Simulation summary

At the transition-state theory on r²SCAN+rVV10 level, H2O adsorbed on a full inhibitor layer of 1,3-dimethylimidazol-2-ylidene (bound by IMe → C5H7N2* + ½ H2; 3.4 per nm²) on clean (110) facet of W (supercell area 1.48 nm², p_gas = 10 Pa) (remark: this method missed its lab check on layers' densities and losses) shows a log10 of the equilibrium fractional coverage by the intact molecule, ignoring reactions (250 °C) of -7.3.

At the transition-state theory on r²SCAN+rVV10 level, MoO2Cl2 adsorbed on a full inhibitor layer of butanethiol (bound by BuSH + OH* → C4H9S* + H2O; 3.8 per nm²) on (-111) facet of monoclinic HfO2 bearing 2.3 terminal and 2.3 bridging hydroxyl (OH) groups per square nanometer (simulation cell cross-section 1.31 nm²) (remark: not checked against measurements; with estimated vibrations) shows a Arrhenius activation energy of molecular desorption (400 °C) of 1.07 eV, a log10 of the prefactor of molecular desorption in s⁻¹ (400 °C) of 17.1, a log10 of the rate constant of molecular desorption in s⁻¹ (250 °C) of 6.8, a log10 of the rate constant of molecular desorption in s⁻¹ (400 °C) of 9.1 and a log10 of the rate constant of molecular desorption in s⁻¹ (550 °C) of 10.5.

At the transition-state theory on optB88-vdW//r²SCAN+rVV10 level, the reaction C11H19O2* + H2O → Hthd + OH* at a full inhibitor layer of 2,2,6,6-tetramethyl-3,5-heptanedione (enol) (bound by Hthd → C11H19O2* + ½ H2; 1.9 per nm²) on clean (0001) facet of Ru (supercell area 1.57 nm², p_gas = 10 Pa) (remark: r2SCAN+rVV10 missed its lab check on layers' densities and losses; the reference surface relaxed to a lower form) shows a Arrhenius activation energy of the reaction from the adsorbed state (250 °C) of 0.51 eV, a log10 of the rate constant of the reaction from the adsorbed state in s⁻¹ (250 °C) of 8.5, a log10 of the reverse rate constant in s⁻¹ (250 °C) of 12.5, a Arrhenius activation energy of desorption of the gaseous product (250 °C) of 1.26 eV, a log10 of the rate constant of desorption of the gaseous product in s⁻¹ (250 °C) of 9.0 and a log10 of the reaction probability per collision (250 °C) of -1.0.

At the transition-state theory on r²SCAN+rVV10 level, the reaction Ru(acac)2* + H2 → RuH(acac)* + Hacac on amorphous WO3 with 4.1 OH per nm² (a model of tungsten's native oxide), carrying the product of O-H* + Ru(acac)3 → O-Ru(acac)2* + Hacac (supercell area 1.46 nm², p_gas = 10 Pa) (remark: not checked against measurements; one patch of a glass that a learned potential made; the precursor's own reaction is doubtful; with estimated vibrations) shows a Arrhenius activation energy of desorption of the gaseous product (250 °C) of 0.57 eV, a log10 of the prefactor of desorption of the gaseous product in s⁻¹ (250 °C) of 18.4 and a log10 of the rate constant of desorption of the gaseous product in s⁻¹ (250 °C) of 12.9.

According to transition-state theory on r²SCAN+rVV10, the reaction O-H* + MoF6 → O-MoF5* + HF at a full inhibitor layer of butylphosphonic acid (bound by BuPO3H2 + OH* → PC4H10O3* + H2O; 5.4 per nm²) on amorphous Al2O3 with 7.2 OH per nm² (1.11 nm² cell, gas at 10 Pa) (remark: not checked against measurements; from a constrained structure, not a true saddle; one patch of a glass that a learned potential made; the final products' energy is unknown; the reference layer relaxed to a lower form; the slab has a lower form; with estimated vibrations) has a log10 of the net rate per site in s⁻¹, ignoring competing reactions (250 °C) of -44.2, a log10 of the net rate per site in s⁻¹, ignoring competing reactions (400 °C) of -34.5 and a log10 of the net rate per site in s⁻¹, ignoring competing reactions (550 °C) of -28.3.

According to transition-state theory on optB88-vdW//r²SCAN+rVV10, the reaction O-H* + HfCl4 → O-HfCl3* + HCl at a full inhibitor layer of benzoic acid (bound by PhCOOH + OH* → C7H5O2* + H2O; 3.4 per nm²), less one molecule per cell, on amorphous SiO2 surface with an OH density of 4.1 nm⁻² (supercell area 1.45 nm², p_gas = 10 Pa) (remark: not checked against measurements; one patch of a glass that a learned potential made; the slab has a lower form; with estimated vibrations) has a Arrhenius activation energy of the reaction from the adsorbed state (250 °C) of 1.08 eV, a log10 of the rate constant of the reaction from the adsorbed state in s⁻¹ (250 °C) of 2.7, a log10 of the reverse rate constant in s⁻¹ (250 °C) of 12.2 and a log10 of the reaction probability per collision (250 °C) of -0.6.

According to transition-state theory on optB88-vdW//r²SCAN+rVV10, the reaction GaMe3 → GaMe2* + Me* (GaMe3 = trimethylgallium) at a full inhibitor layer of aniline (bound by aniline → C6H6N* + ½ H2; 4.5 per nm²) on bare TiN(100) (1.78 nm² cell, gas at 10 Pa) (remark: not checked against measurements; from a constrained structure, not a true saddle; the product can fall back, so it assumes a further step that takes 1 s; with estimated vibrations) has a log10 of the net rate per site in s⁻¹, ignoring competing reactions (150 °C) of -30.7, a log10 of the net rate per site in s⁻¹, ignoring competing reactions (250 °C) of -27.7 and a log10 of the net rate per site in s⁻¹, ignoring competing reactions (350 °C) of -25.7.

According to transition-state theory on r²SCAN+rVV10, the reaction O-H* + MoCp2H2 → O-MoH(C5H5)2* + H2 (MoCp2H2 = bis(cyclopentadienyl)dihydridomolybdenum) on amorphous Ta2O5 surface with an OH density of 4.7 nm⁻² (supercell area 1.27 nm², p_gas = 10 Pa) (remark: this method missed its lab check on sticking probabilities; a lower path may exist; a structure isn't fully relaxed; one patch of a glass that a learned potential made; the slab has a lower form) has a log10 of the net rate per site in s⁻¹, ignoring competing reactions (150 °C) of -3.3, a log10 of the net rate per site in s⁻¹, ignoring competing reactions (250 °C) of -2.0, a log10 of the net rate per site in s⁻¹, ignoring competing reactions (350 °C) of -1.8 and a log10 of the net rate per site in s⁻¹, ignoring competing reactions (450 °C) of -1.6.